DFT results

ZrVIr in Imma
functional: r²SCAN
remark: metallic, and in good metals electrons carry most of the heat
carrier thermal conductivity at room temperature according to the Wiedemann–Franz law: 24 W/(m K)
B/G: 2.62
longitudinal wave speed c_L: 5.39 km/s
v_t: 2.71 km/s
average acoustic velocity: 3.04 km/s
T_Debye: 356 K
minimum phonon thermal conductivity: 0.93 W/(m K)

LaAu12 in I4/mmm
functional: r²SCAN
electronic density of states N(E_F) with SO coupling: 0.31 per eV per atom

Rh7La3Ge2 in R-3m
functional: r²SCAN
shortest Rh–Ge bond length: 2.47 Å
shortest Rh–Rh bond length: 2.71 Å
shortest La–Rh bond length: 3.20 Å
shortest La–Ge bond length: 3.22 Å

Na4U3NpN8 in R-3m
functional: r²SCAN
energy separation between the spin-up and spin-down valence band maxima: 1.33 eV
conduction band edge splitting ΔE_c between spin channels: 0.16 eV